First-principles data

CeB₄O₆(OH)₂Cl (Cc) was studied in r²SCAN+U, where its local magnetic moment on Ce equals 0.96 μB.
Within r2SCAN meta-GGA, Cu₃NiSe₄ (P-43m) is found to have a net magnetization of 0.0 μB/atom.
Within r2SCAN meta-GGA, LaCu₂Ga₂ (P4/nmm) is found to have an optical dielectric constant (real part, 633 nm) of -5.9 and an ε″(633 nm) of 13.
Within r²SCAN+rVV10 shifted to the HSE06 gap, C₂H₈N₂O₃ (Pna2₁) is found to have a n(0) of 1.54, an ε∞ of 2.37, a refractive index at a wavelength of 589 nm of 1.55, a static electronic birefringence of 0.085, a birefringence at a wavelength of 589 nm of 0.091 and an Abbe number of 54.
TlCoTiS3 (P21/m) was studied in r2SCAN meta-GGA, where its VBM-referenced center of mass of the occupied Ti 3d partial DOS equals -3.05 eV, its occupation n_3p per S atom equals 4.7 and its VBM-referenced center of mass of the occupied S 3p partial DOS equals -3.67 eV.
Ba₆Te₅S (C2/m) was studied in r²SCAN+rVV10, where its formation enthalpy equals -2.1 eV/atom.
MgCoZn₁₁ (C2/m) was studied in r2SCAN meta-GGA (remark: metallic, and in good metals electrons carry most of the heat), where its B/G ratio equals 3.10, its compressional wave velocity equals 4.29 km/s, its speed of sound (transverse waves) equals 2.04 km/s, its average speed of sound equals 2.29 km/s, its θD equals 280 K and its minimum lattice thermal conductivity κ_min equals 0.78 W/mK.
Within r²SCAN+U, ordered Zr₀.₅Ti₀.₅F₃ (R-3m) is found to have a shortest Zr–F distance of 2.02 Å and a shortest Ti–F distance of 2.11 Å.